ordered Sn0.125Si0.875 (P-43m); GGA-PBE; theoretical E_gap 0.21 eV
Sr3In (Fm-3m); PBE+D3; DOS within ~0.2 eV of EF 0.777 states/eV per atom; Fermi velocity averaged over the Fermi surface 3.589 10⁵ m/s
ordered Ga0.5Al0.5N (Cm), -2% (010) biaxial strain; HSE06@PBE; theoretical minimum vertical band gap 4.199 eV
ordered Mg0.5Zn0.5O (R-3m); r²SCAN; effective mass of electrons 0.31 m0
GaB5As6 (Pmm2); rSCAN; effective mass of electrons 0.29 m0
ordered Cd0.5Zn0.5Te (R-3m); vdW-DF-cx; theoretical E_gap 0.00 eV
Na2H2OSe (Pm), under 4 GPa pressure; LDA; distance from hydrogen to the furthest atom in its first coordination sphere 1.502 Å; volumetric change -12.58 %
ordered W0.5Mo0.5O3 (P2_1/m); GGA-PBE; theoretical minimum vertical band gap 2.171 eV
Ta5NbN3 (Cm), +1% biaxial strain in the (001) plane; PET-MAD-S 1.6 (machine-learned potential); V/N 13.5 A^3/atom
ScIn2GaO6 (R3), -3.6% (0001) biaxial strain; GGA-PBE; length of lattice vector a 5.192 Å; c lattice constant 14.92 Å; density 6.298 g/cc; average nearest-neighbor distance 2.015 Å; minimum distance from Sc to its nearest neighbors 2.032 Å; distance from scandium to the furthest atom in its first coordination sphere 2.168 Å
NaBeSb (P63/mmc), -2.4% biaxial strain in the (0001) plane; GW (G0W0@PBE); theoretical E_gap 1.28 eV
SbBN2 (C2/m); B3LYP; theoretical E_gap 1.05 eV
LiCoPO4 (Pnma), +3% uniaxial strain along [010], other dimensions held; GGA-PBE; average nearest-neighbor distance 1.690 Å; minimum distance from Co to its nearest neighbors 1.988 Å; distance from cobalt to the furthest atom in its first coordination sphere 2.337 Å
MoPtSeTe3 (P3m1); rev-vdW-DF2; DOS within ~0.2 eV of EF 0.527 states/eV per atom
MoFeIn (I4mm); RPBE; DOS within ~0.2 eV of EF 0.741 states/eV per atom; Fermi velocity averaged over the Fermi surface 2.969 10⁵ m/s; spin polarization ratio near the Fermi energy 4.64 %; highest spin magnetic moment among all atomic sites 1.769 μ_B
Th2BiN2 (I4/mmm), at 2 GPa; GGA-PBEsol; theoretical E_gap 0.00 eV
Pt3Co2Al5 (C2/m); GGA-PBEsol (remark: doubtful: it includes the strain energy of another functional's geometry); formation energy -0.79 eV per atom
ZrPtSi2 (Pmc21); PET-OMAD-S (machine-learned potential); V/N 16.2 A^3/atom
Ni3Cu3Sn2 (Pm), -1% [100] uniaxial strain; GGA-PBE; distance from copper to the furthest atom in its first coordination sphere 2.816 Å; mean ε_trans 0.413 %
Nb2CAs MAX phase (P6_3/mmc), (0001) biaxial strain, ε∥ = +2.4%, ε⊥ = 0; LDA+SOC; DOS within ~0.2 eV of EF 0.353 states/eV per atom
rhodium ditelluride (Pnnm), +1% [010] uniaxial strain, lateral dimensions fixed; GGA-PBE (remark: doubtful: the average over energy may be far from the value at the Fermi level itself, and can even change the other way); DOS within ~0.2 eV of EF 0.777 states/eV per atom
ordered Ba0.5Sr0.5ZrO3 (Pm), using the BaSrTi2O6 cell parameters; GGA-PBEsol; theoretical minimum vertical band gap 3.503 eV
RuW2NbO8 (Cmmm), +3% [001] uniaxial strain; GGA-PBEsol; V/N 11.1 A^3/atom
TaCr3Si4 (R3), +3% [0001] uniaxial strain; GGA-PBEsol; mean ε_trans -0.798 %